With spin-polarized r2SCAN+rVV10 on geometries relaxed without spin, we obtain for a shorted capacitor of polar (Pca21) HfO2 (001) between Ti-ended TiN(111) electrodes (8 cation planes thick, rock-salt TiN strained to fit the film, abrupt single-domain model, polarization counted from cubic fluorite, polarized from bottom to top, with one O moved from the film's outermost layer into the electrode at the top interface, one per 79 Å², neutral cell) (remark: the same calculation in r2SCAN+rVV10 missed its lab check; an electrode reconstructed; the defect may be spread over several sites) an energy to remove that O from the film and insert it into the electrode of 0.12 eV.
With PBEsol on r2SCAN+rVV10 geometries, we obtain for an orthorhombic (Pca2_1) Hf0.5Zr0.5O2(001) ferroelectric capacitor with Cu(111) electrodes at zero bias (8 cation planes thick, ordered alloy, fcc Cu strained to fit the film, abrupt single-domain model, polarization counted from cubic fluorite, polarized from bottom to top, with one O moved from the film's outermost layer into the electrode at the top interface, one per 79 Å², neutral cell) (remark: the same calculation in r2SCAN+rVV10 missed its lab check) an energy to remove that O from the film and insert it into the electrode of 3.70 eV.
With r2SCAN+rVV10, we obtain for a shorted capacitor of polar (Pca21) Hf0.5Zr0.5O2 (001) between V(110) electrodes (8 cation planes thick, ordered alloy, bcc V strained to fit the film, abrupt single-domain model, polarization counted from cubic fluorite, polarized from bottom to top, with one O moved from the film's outermost layer into the electrode at the bottom interface, one per 79 Å², neutral cell) (remark: this method missed its lab check) an energy to remove that O from the film and insert it into the electrode of 0.75 eV.
With LDA on r2SCAN+rVV10 geometries, we obtain for FE HfO2(001) (Pca2_1) between Si-terminated WSi2(001) plates with no voltage across them (8 cation planes thick, tetragonal WSi2 strained to fit the film, abrupt single-domain model, polarization counted from cubic fluorite, polarized from bottom to top, with one O moved from the film's outermost layer into the electrode at the bottom interface, one per 52 Å², neutral cell) (remark: the same calculation in r2SCAN+rVV10 missed its lab check) an energy to remove that O from the film and insert it into the electrode of 3.49 eV.